Computed values

Sc5MgIn3 (space group P63/mcm) by DFT-r2SCAN -> chroma √(a*² + b*²) 3, lightness L* 75, a* (+ red, − green) 3, color coordinate b* 1, minimum plasma frequency over polarization directions 0.71 eV, ratio of the second-largest to the largest principal plasma energy 0.60
Fe2MnSi (space group Fm-3m) by DFT-r2SCAN -> chroma √(a*² + b*²) 4, lightness L* 76, a* (+ red, − green) 2, color coordinate b* -4, minimum plasma frequency over polarization directions 1.21 eV, ratio of the second-largest to the largest principal plasma energy 1
Ba5Rh6O18 (space group Im-3) by DFT-r2SCAN -> chroma √(a*² + b*²) 5, lightness L* 49, a* (+ red, − green) -2, color coordinate b* -4, minimum plasma frequency over polarization directions 0.30 eV, ratio of the second-largest to the largest principal plasma energy 0.40